Computed values

Task: estimate the DFT (r2SCAN) result for ordered ZnGeSb$_{0.5}$P$_{1.5}$ in C2.
Answer: ρ 4.67 g/cc, ΔE vs. competing phases 46 meV atom⁻¹ and cohesive energy E$_{c}$ 3.12 eV atom⁻¹

Task: estimate the r2SCAN+rVV10 result for the (1 0 0) surface of ordered Sc$_{0.25}$Ga$_{0.75}$N$_{5}$O$_{14}$ in I$\bar{4}$.
Answer: surface energy σ 0.2 J m⁻²

Q: What does DFT-PBEsol give for the (3 1 0) surface of A15 Nb$_{3}$Si in Pm$\bar{3}$n?
A: The surface energy σ is 2.4 J m⁻².

Q: What does r2SCAN+rVV10 give for Sc$_{3}$Ir$_{2}$In$_{3}$ in P$\bar{6}$2m?
A: The modulus of elasticity in shear is 52 GPa and the E is 135 GPa.

Q: What does DFT (r2SCAN) give for the (2 2 1) surface of TiRh$_{2}$Cu in P4/mmm?
A: The surface energy σ is 2.3 J m⁻².

Q: What does G0W0 with the Bethe-Salpeter equation (from r2SCAN) give for BaAl$_{2}$Sb$_{2}$O$_{7}$ in R32?
A: The lowest G₀W₀-BSE excitation energy at Q = 0 is 4.97 eV and the calculated electron–hole binding energy counted in the optical gap E$_{opt}$ is 0.97 eV.

Q: What does r2SCAN+rVV10 give for the (0 0 1) surface of La$_{3}$BiO$_{2}$ in I4/mmm?
A: The surface energy σ is 0.9 J m⁻².

Task: estimate the the study of a defect (r2SCAN, against HSE06's band edges) result for Fe on Ge's site in K2NiF4-type Ca2GeO4 in I4/mmm.
Answer: E$_{f}$(defect) at E$_{F}$ = (E$_{V}$ + E$_{C}$)/2 for the most favorable chemical potentials -0.44 eV

Q: What does DFT-PBEsol give for Ca$_{7}$Ag$_{16}$HgTe$_{16}$ in C2?
A: The ρ is 6.74 g/cc, the ΔE vs. competing phases is 35 meV atom⁻¹ and the total DOS at the Fermi energy is 0.05 per eV per atom.

Task: estimate the RPBE result for the (2 0 1) surface of testibiopalladite (PdSbTe).
Answer: vacuum work function 4.5 eV

Q: What does r2SCANh give for ordered In$_{1.75}$Al$_{0.25}$Si$_{2}$O$_{7}$ in C2?
A: The volume is 12 Å3/atom.

Q: What does DFT (r2SCAN) give for a neutral Y-site vacancy (V$_{\mathrm{Y}}$) in Y$_{2}$Co$_{2}$Ga in Immm?
A: The vacancy-induced change in total magnetic moment is -0.98 Bohr magnetons.

Q: What does DFT (r2SCAN) give for the (10$\bar{1}$7) surface of zeta-Ti$_{4}$N$_{3}$?
A: The OH adsorption energy (r2SCAN) is -2.79 eV, the E$_{ad}$ of Cl using r²SCAN is -3.10 eV and the difference in adsorption energy (Cl minus OH) at the r2SCAN level is -0.312 eV.

Q: What does DFT (r2SCAN) give for the (0 1 2) surface of Ta$_{2}$As$_{4}$O$_{15}$ in P2$_{1}$ (remark: perhaps lowered by a distortion)?
A: The surface energy σ is 0.6 J m⁻².

Q: What does DFT (r2SCAN) give for the (110) surface of B2 ScZn in Pm-3m?
A: The surface energy σ is 1.4 J m⁻².

Task: estimate the DFT (r2SCAN) result for Pr$_{2}$BeSb$_{4}$ in P$\bar{4}$m2.
Answer: E$_{form}$ -0.8 eV atom⁻¹